Simulation summary

orthorhombic Ni₆AlB₂ in No. 71 was studied in r²SCAN, where its minimum B–B interatomic distance equals 1.81 Å, its distance between the nearest nickel and boron atoms equals 2.01 Å and its distance between the nearest nickel and aluminum atoms equals 2.32 Å.

rhombohedral Li₂PaIrO₆ in No. 148 was studied in r²SCAN, where its abs(m_spin) on Ir (SOC) equals 0.70 Bohr magnetons.